With HSE, we obtain for the (11-20) surface plane of Al3InAs3Sb [P3m1] (slab thickness = 6.2 Å) a CBM depth below vacuum of 4.23 eV.

With GGA-PBEsol, we obtain for an Al dopant on a Mo site in a sheet of MoTe2 (x_Al = 11.1%) (remark: doubtful: the moment doesn't fit the electron count, so bands are partly filled on this k-mesh) a M_tot per cell of 2.002 μB and a largest atomic spin magnetic moment of 0.198 μB.

With HSE03, we obtain for the (101) surface plane of SnPbSe2 [P4/nmm] (slab thickness = 8.0 Å) a theoretical direct gap Eg,dir of 1.148 eV.

Calculations on a neutral missing Ni atom (site 1 of 4) in InNi8Sc3 [P3m1] (relative to the pure elements, supercell of 36 atoms) with SevenNet-l3i5 (machine-learned potential) yield an E_form of 1.53 eV.

Calculations on the (010) surface plane of PdPtTeSe3 [Pc] (slab thickness = 6.0 Å) with GGA-PBEsol yield an E_surf of 0.62 J m-2.

Calculations on the (110) surface plane of CoIrTiSi [F-43m] (slab thickness = 4.2 Å) with PBEsol+DMFT (remark: not the ground state) yield a largest long-lived d-shell local moment in the paramagnetic state of 0.274 μB, a largest equal-time local magnetic moment of any d shell of 1.563 μB and a quasiparticle mass enhancement of 1.290.

With GGA-PBEsol, we obtain for SiSn [Pmna] a DOS within ~0.4 eV of EF of 0.146 states/eV per atom.

With r2SCAN+rVV10, we obtain for Al2FeMn [I-4m2] a DOS within ~0.4 eV of EF of 0.493 states/eV per atom, a spin polarization around the Fermi energy of -56.62 % and a largest atomic spin magnetic moment of 3.175 μB.

With rVV10, we obtain for HMnCl3 [P-1] (remark: not the ground state) a volume per atom of 20.7 A^3/atom.

With HSE, we obtain for Ga3NiRu2Zr3 [P-62m] (remark: doubtful: it includes the strain energy of another functional's geometry) a formation energy of -0.74 eV/atom.

Calculations on an As dopant on a Co site in Co2Ta [Fd-3m] (substituted fraction x = 1/16) with PBEsol+SOC yield a DOS within ~0.4 eV of EF of 1.294 states/eV per atom, a M_tot per cell of 0.010 μB and a largest atomic spin magnetic moment of 0.004 μB.

With HSE, we obtain for the (010) surface plane of CaHOF [Pmn2_1] (slab thickness = 11.1 Å) a theoretical band-gap energy of 6.62 eV.

Calculations on Rh3ZrY2 [P-3m1] with GGA-PBEsol yield a lowest zone-center optical phonon frequency (negative if imaginary) of 79.93 cm^-1.

With HSE, we obtain for the neutral Hg self-interstitial in HgLiRbF6 [P312] (supercell size: 27 atoms) a DOS within ~0.4 eV of EF of 0.381 states/eV per atom.

With GGA-PBEsol, we obtain for a Pb dopant on a Nb site (6-fold site) in Nb3Si2 [P4/mbm] (substituted fraction x = 1/18) a DOS within ~0.4 eV of EF of 0.561 states/eV per atom.

With r2SCAN+SOC, we obtain for the (10-10) surface plane of AlGa5N3As3 [P31m] (slab thickness = 16.0 Å) a DOS within ~0.2 eV of EF of 0.033 states/eV per atom.

With GGA-PBEsol, we obtain for Au substituting for Ag in AgInPtO4 [Imma] (1 in 4) a theoretical largest eigenvalue gap in the neighborhood of the Fermi level of 0.476 eV and a theoretical E_LUMO − E_HOMO of 0.476 eV.

Calculations on Co4Nb3TiSi4 [Pm] with MACE-MPA-0 (machine-learned potential) yield a volume per atom of 14.9 A^3/atom.

With HSE03, we obtain for the (10-10) surface plane of PbCuY [P6_3mc] (slab thickness = 7.9 Å) (remark: doubtful: it includes the strain energy of another functional's geometry) an E_surf of 1.32 J m-2.

Calculations on the (110) surface plane of CdMgSSe [P4/mmm] (slab thickness = 8.2 Å) with PBEsol+D3(BJ) yield a vacuum work function of 5.02 eV.

With HSE, we obtain for a F dopant on an O site (site 2 of 4) in IrTi2WO8 [Cmm2] (x_F = 6.25%) (remark: doubtful: this method may have relaxed the cell to another structure than the given one) a DOS within ~0.4 eV of EF of 0.114 states/eV per atom.

Calculations on a neutral missing W atom (8-fold site) in W2B3 [Imm2] (supercell size: 25 atoms) with r²SCAN yield an avg. 1NN radial relaxation around the defect (+ outward, − inward) of -0.069 Å and a maximum host-atom displacement of 0.157 Å.

With HSE, we obtain for HgCd5SSe5 [R3] a theoretical largest eigenvalue gap in the neighborhood of the Fermi level of 1.373 eV and a theoretical E_LUMO − E_HOMO of 1.373 eV.

With GGA-PBEsol, we obtain for TiSb3P [Pm] a crystal density of 6.333 g/cm3, an average distance from each atom to its closest neighbor of 2.631 Å, a length of lattice vector a of 6.095 Å, a lattice constant b of 3.227 Å, a length of lattice vector c of 6.421 Å and a conventional unit cell angle β of 112.8 °.